Simulation summary

At the DFT (r2SCAN) level, the (110) surface plane of ordered Hf2IrPdSnSb0.5As0.5 (space group C2) shows a specific surface energy of 1.8 J/m².

At the r2SCAN+U level, the magnesium manganese oxide Mg10Mn3O16 (space group Pmmm) shows a compression modulus of 144 GPa.

According to DFT (r2SCAN), MgSc3ZrN5 (space group Cm) has a V/N of 11 Å³/atom.

At the DFT (r2SCAN) level, the (124) surface plane of manganese iron silicide Mn3Fe9Si4 (space group Amm2) shows a specific surface energy of 1.8 J/m².